First-principles data

Ba₃V₂O₈ (barium orthovanadate) [R3̄m], Cr atom occupying a vanadium lattice site, 1 in 4 by r2SCAN => net spin magnetic moment per cell 1 μB, maximum local spin moment 0.987 μB
GeS₂ (germanium disulphide) [P4₂/nmc], Bi atom occupying a S lattice site, 1 in 16 by r2SCAN+D3(BJ) (remark: doubtful: the moment doesn't fit the electron count, so bands are partly filled on this k-mesh) => net spin magnetic moment per cell 0.556 μB, maximum local spin moment 0.199 μB